{"formula": "orthorhombic TiWB2", "sg": "Pmc21, #26", "xc": "r²SCAN", "ΔEf [eV per atom]": -0.82}
{"formula": "monoclinic Hf2TaC2", "sg": "C2/c, #15", "xc": "r²SCAN", "interband part of Im ε(ω) at a photon energy of 3 eV": 12, "interband part of Im ε(ω) at a photon energy of 5 eV": 9.3}
{"formula": "Sc3IrCu2Al3", "sg": "P-62m", "xc": "r²SCAN", "average Bader volume per Sc atom [Å3]": 11.6, "average Bader volume per Ir atom [Å3]": 36.0, "average Bader volume per Cu atom [Å3]": 25.5, "average Bader volume per Al atom [Å3]": 10.3}
{"formula": "monoclinic Ba2PdAs2", "sg": "C2/m, #12", "xc": "r²SCAN+rVV10", "ΔEf [eV per atom]": -1.13}